First-principles data

trigonal ordered Mo0.5W0.5N (space group P3m1), indium substitutional on tungsten (site 1 of 2), 1 of 8 replaced by RPBE (remark: doubtful: it includes the strain energy of another functional's geometry) => substitution energy 3.52 eV